According to PBE+D3(BJ), a Sb-on-Se substitution (site 2 of 3) in W2SSe3 (P3m1, no. 156) (substituted fraction x = 1/12) has a substitutional energy of 2.1 eV.

At the PBEsol level, Si substituting for N (next to 4 In and 2 Sc) in Sc2InN3 (I4/mmm) (1 in 15) (remark: doubtful: it includes the strain energy of another functional's geometry) shows a substitutional energy of 5.6 eV.

According to MACE-MPA-0 (machine-learned potential), Sn substituting for Sb (7-fold site) in Mo3Sb7 (Im-3m) (1 in 28) has a substitutional energy of 0.1 eV.

According to PBEsol, a Cd-on-Mn substitution in manganous sulfide (Fm-3m, no. 225) (substituted fraction x = 1/16) (remark: not the ground state) has a substitutional energy of 0.5 eV.

At the r2SCAN level, a Cu-on-Co substitution in cobaltous fluoride (P4_2/mnm, no. 136) (biaxial ε∥ = -1.6% on (001), doping level 1/8) (remark: doubtful: it includes the strain energy of another functional's geometry) shows a substitutional energy of 1.3 eV.

According to MACE-MPA-0+D3(BJ) (machine-learned potential), an Ag-on-Zn substitution in zincblende zinc telluride (substituted fraction x = 1/16) has a substitutional energy of 1.0 eV.

At the LDA level, a W-on-Mo substitution in MoNbTe4 (P-6m2, no. 187) (substituted fraction x = 1/4) (remark: doubtful: it includes the strain energy of another functional's geometry) shows a substitutional energy of 0.6 eV.

According to PBEsol, Cl substituting for Se (6-fold site) in Bi2Se (P-3m1) (1 in 12) has a substitutional energy of -1.0 eV.

According to r2SCAN, an I-on-Te substitution (next to 3 Sc) in Sc2Ge2Te5 (P-3m1, no. 164) (substituted fraction x = 1/20) (remark: doubtful: it includes the strain energy of another functional's geometry) has a substitutional energy of 0.1 eV.

At the LDA level, an Al-on-Ge substitution (site 1 of 2) in HfZrGe2O8 (I-4m2, no. 119) (substituted fraction x = 1/6) (remark: doubtful: it includes the strain energy of another functional's geometry) shows a substitutional energy of -1.1 eV.

At the LDA level, a Nb-on-Hf substitution in HfSnS4 (P2/m, no. 10) ((100) biaxial strain ε = +1.5% ({0001} in hexagonal indices), substitution fraction 1/4) (remark: doubtful: it includes the strain energy of another functional's geometry) shows a substitutional energy of 1.7 eV.

At the MACE-MPA-0 (machine-learned potential) level, a Fe-on-Pt substitution in BaPtSb (P-6m2, no. 187) (substituted fraction x = 1/8) shows a substitutional energy of 2.0 eV.

At the PBEsol level, As substituting for Ge in SnSiGe2 (P-4m2) (1 in 16) shows a substitutional energy of 0.3 eV.

At the PBE level, Ta substituting for Hf in D023 HfAl3 (I4/mmm) (1 in 10) (remark: doubtful: it includes the strain energy of another functional's geometry) shows a substitutional energy of 0.7 eV.

According to PET-OMat-S (machine-learned potential), Sb substituting for Sn in SnSi3 (R3m) (1 in 7) has a substitutional energy of 0.4 eV.

According to PET-OMat-S (machine-learned potential), an In-on-Ga substitution in GaAlBAs3 (P3m1, no. 156) (substituted fraction x = 1/9) has a substitutional energy of 0.7 eV.